Calculated properties

formula; case; method; remark; mean Ti–O_carboxyl distance [Å]; average distance from titanium to the coordinated amino nitrogen [Å]; mean Ti–O(H2O) bond length [Å]; total number of HBs donated to the outer solvating waters; number of solute–outer water hydrogen bonds with the solute as acceptor
[Ti(C10H14N2O8)(H2O)2]2+ in water; "dodecahedral, singlet, ligand bound by 2 amine N and 4 carboxyl O, protonated at carboxyl O ×2; ligand, in any protonation state: ethylenediaminetetraacetate"; B3LYP-D4/C-PCM with 12 explicit outer waters; a species often fell apart among outer waters; 2.015; 2.397; 2.125; 6; 2